| Formula | Space group | System | Theory | Remark | Result |
|---|---|---|---|---|---|
| SrHfRu2Ge2 | Pmn21 | - | DFT-PBE | - | density of states within about 0.4 eV of the Fermi level 0.601 states/eV per atom |
| TiVO4 | Pnc2 | -1% uniaxial strain along [001] | DFT-PBEsol | - | density of states within about 0.4 eV of the Fermi level 0.419 states/eV per atom; spin polarisation near the Fermi level 91.47 %; largest spin moment on one atom 0.937 μB; energy relative to the unstrained cell 0.796 meV/atom; uniaxial stress, positive in tension -2.393 GPa |
| hexagonal IrRh$_2$Co$_9$ | P$\bar{6}$2m, no. 189 | (0001) biaxial strain, ε = +0.75% | DFT-PBEsol | doubtful: the average over energy may be far from the value at the Fermi level itself, and can even change the other way | density of states within about 0.4 eV of the Fermi level 1.152 states/eV per atom |
| hexagonal In$_3$B$_3$N$_5$P | P$\bar{6}$m2, no. 187 | - | DFT (LDA) | - | density of states within about 0.4 eV of the Fermi level 0.264 states/eV per atom |
| trigonal Al$_3$B$_5$P$_8$ | P3m1, no. 156 | - | r2SCAN+D3(BJ) | - | density of states within about 0.4 eV of the Fermi level 0.188 states/eV per atom |
| cubic Pt$_3$In$_7$ | Im$\bar{3}$m, no. 229 | - | DFT-PBEsol | doubtful | density of states within about 0.4 eV of the Fermi level 0.267 states/eV per atom |
| rhombohedral ZrCr$_4$Nb$_3$N$_8$ | R3m, no. 160 | pressure: 10 GPa | DFT (LDA) | - | density of states within about 0.4 eV of the Fermi level 0.460 states/eV per atom; spin polarisation near the Fermi level -3.02 %; largest spin moment on one atom 1.605 μB |
| rhombohedral CoCu$_5$Sn$_6$ | R$\bar{3}$, no. 148 | (0001) biaxial strain, ε = +1.5% | RPBE | - | density of states within about 0.4 eV of the Fermi level 0.486 states/eV per atom |
| monoclinic Re$_4$S$_2$SeTe$_5$ | Pm, no. 6 | - | DFT-PBE | - | density of states within about 0.4 eV of the Fermi level 0.309 states/eV per atom |
| rhombohedral Li$_3$Ru$_3$PdO$_8$ | R$\bar{3}$m, no. 166 | same cell size and shape as Li$_3$Fe$_3$PdO$_8$ | DFT (LDA) | - | density of states within about 0.4 eV of the Fermi level 0.459 states/eV per atom; spin polarisation near the Fermi level -40.37 %; largest spin moment on one atom 0.873 μB |
| orthorhombic TaNb$_5$P$_6$ | Imm2, no. 44 | +2.4% equibiaxial strain in (010), other strain components zero | optB88-vdW | - | density of states within about 0.4 eV of the Fermi level 0.293 states/eV per atom |
| orthorhombic Co$_2$NiSi$_6$ | Fmmm, no. 69 | - | DFT (LDA) | - | density of states within about 0.4 eV of the Fermi level 0.265 states/eV per atom |
| hexagonal Ge$_5$C | P$\bar{6}$2m, no. 189 | (0001) biaxial strain, ε = +2% | DFT-PBE | - | density of states within about 0.4 eV of the Fermi level 0.103 states/eV per atom; energy relative to the unstrained cell 9.320 meV/atom; mean in-plane stress, positive in tension 3.828 GPa |
| tetragonal ordered Hf$_{0.375}$Ti$_{0.625}$N | P4mm, no. 99 | - | LDA (VWN) | - | density of states within about 0.4 eV of the Fermi level 0.407 states/eV per atom |
| monoclinic Hf$_3$WGe$_3$Si$_5$ | P2, no. 3 | same cell size and shape as Ti$_3$WGe$_3$Si$_5$ | r2SCAN+rVV10 | - | density of states within about 0.4 eV of the Fermi level 0.223 states/eV per atom |
| trigonal W$_2$MoNbTe$_8$ | P3m1, no. 156 | pressure: 4 GPa | DFT (LDA) | doubtful | density of states within about 0.4 eV of the Fermi level 0.269 states/eV per atom |
| CoCuRh4O8 | F-43m | - | DFT (r2SCAN) | doubtful | density of states within about 0.4 eV of the Fermi level 0.358 states/eV per atom; spin polarisation near the Fermi level -47.19 % |
| trigonal CrTiNbN$_3$ | P3m1, no. 156 | - | DFT-PBE | doubtful | density of states within about 0.4 eV of the Fermi level 0.819 states/eV per atom |
| BiVS4 | P-6m2 | no spin | PBE+D3(BJ) | doubtful | density of states within about 0.4 eV of the Fermi level 0.723 states/eV per atom |
| orthorhombic AuNiAl$_4$ | Cccm, no. 66 | - | DFT-PBEsol | doubtful: the average over energy may be far from the value at the Fermi level itself, and can even change the other way | density of states within about 0.4 eV of the Fermi level 0.395 states/eV per atom |
| tetragonal Mn$_3$Cu$_3$HgAl$_5$ | P4mm, no. 99 | - | DFT-PBE | - | density of states within about 0.4 eV of the Fermi level 0.488 states/eV per atom; spin polarisation near the Fermi level -23.56 %; largest spin moment on one atom 2.696 μB |
| Sr2RuSnO6 | I4/m | - | DFT-PBE | - | density of states within about 0.4 eV of the Fermi level 0.333 states/eV per atom; spin polarisation near the Fermi level -84.60 %; largest spin moment on one atom 1.362 μB |
| PdSe | P42/m | - | rSCAN | - | density of states within about 0.4 eV of the Fermi level 0.180 states/eV per atom |
| Nb3Ni2Al7 | Fmmm | - | LDA (VWN) | - | density of states within about 0.4 eV of the Fermi level 0.911 states/eV per atom |
| trigonal Li$_2$FeP$_2$Te$_6$ | P312, no. 149 | - | DFT-PBE | doubtful | density of states within about 0.4 eV of the Fermi level 0.280 states/eV per atom |
| Lu2CoRu5B4 | Cmmm | +2% biaxial strain in the (010) plane, other dimensions held | AM05 | - | density of states within about 0.4 eV of the Fermi level 0.693 states/eV per atom; energy relative to the unstrained cell 16.91 meV/atom; mean in-plane stress, positive in tension 9.950 GPa |
| rhombohedral InB$_6$Sb$_7$ | R3m, no. 160 | - | SCAN | - | density of states within about 0.4 eV of the Fermi level 0.184 states/eV per atom |
| rhombohedral Ta$_4$Nb$_3$C$_7$ | R$\bar{3}$m, no. 166 | - | DFT-PBE | - | density of states within about 0.4 eV of the Fermi level 0.338 states/eV per atom |
| AgAuCu2In8 | P422 | - | DFT (LDA) | - | density of states within about 0.4 eV of the Fermi level 0.353 states/eV per atom |
| CrTaTe4 | P2/m | ferromagnetic configuration | rev-vdW-DF2 | - | density of states within about 0.4 eV of the Fermi level 0.470 states/eV per atom; spin polarisation near the Fermi level 4.26 %; largest spin moment on one atom 2.668 μB |
| WMo3Se3Te5 | Pm | - | DFT-PBE | - | density of states within about 0.4 eV of the Fermi level 0.312 states/eV per atom |
| Ti2Rh5Ni2Al5 | P4mm | - | DFT-PBE | - | density of states within about 0.4 eV of the Fermi level 0.583 states/eV per atom |